Calculated properties

r²SCAN gives orthorhombic La₃CuGa₂ [Pnma] a volume of 27.1 Å³ per atom.
r²SCAN gives tetragonal YPtGa₅ [P4/mmm] a volume of 18.4 Å³ per atom.
r²SCAN gives Cs4CdF6 [R-3c] a volume of 23.4 Å³ per atom.
r²SCAN gives trigonal Ba₃CaBi₂O₉ [P3̄m1] a volume of 15.8 Å³ per atom.